DFT results

| formula | space group | case | theory | remark | result |
|---|---|---|---|---|---|
| NiSi2 (nickel disilicide) | Fm-3m | Ti–vacancy defect pair (Ti_{i}–V_{Ni}), in a hole beside the vacant site | LAK + defect scattering theory | not checked against measurements; the real crystal may never be dilute in its defects | residual resistivity in the dilute limit 23.3 μΩ cm per at.% |
| Hf2Si (dihafnium silicide) | I4/mcm | N–vacancy defect pair (N_{i}–V_{Hf}) | PBEsol + defect scattering theory | not checked against measurements | residual resistivity in the dilute limit (averaged over directions) 72.5 μΩ cm per at.% |
| Zr3Al | Pm-3m | interstitial N next to a vacancy of Al | PBEsol + defect scattering theory | not checked against measurements; probably only metastable against splitting into two defects | residual resistivity in the dilute limit 15.5 μΩ cm per at.% |
| Al (aluminum) | Fm-3m | B–vacancy defect pair (B_{i}–V_{Al}) | LAK + defect scattering theory | - | residual resistivity in the dilute limit 4.10 μΩ cm per at.% |
| CoSi2 (cobalt disilicide) | Fm-3m | one added atom of argon, kick-out configuration on an Co site | RPBE + defect scattering theory | not checked against measurements; less reliable, as a host atom has left its site; probably only metastable against splitting into two defects | residual resistivity in the dilute limit 25.6 μΩ cm per at.% |
| Al5W | P6_322 | N–vacancy defect pair (N_{i}–V_{Al}), vacancy on the 2b Al site, in a hole beside the vacant site | PBEsol + defect scattering theory | not checked against measurements; only the initial slope, as a whole at.% may add far less; probably only metastable against splitting into two defects | residual resistivity in the dilute limit (averaged over directions) 41.6 μΩ cm per at.% |
| YSi (yttrium monosilicide) | Cmcm | Cl substituting for Y in an off-center position | RPBE + defect scattering theory | not checked against measurements | residual resistivity in the dilute limit (averaged over directions) 86.3 μΩ cm per at.% |